formula	theory	remark	result
Pm-3m PrHg(110) on I4/mmm La2O2Te(103)	r2SCAN+rVV10	this method failed a lab check: work of separation	separation work 1.01 J m-2
hexagonal C(0001) on a rhombohedral NaBiO3(0001) substrate	r2SCAN+rVV10 with HSE06 band edges	this method failed a lab check: a barrier's change between two metals on one substrate	n-type Schottky barrier height -0.0175 eV; p-type Schottky barrier height 2.65 eV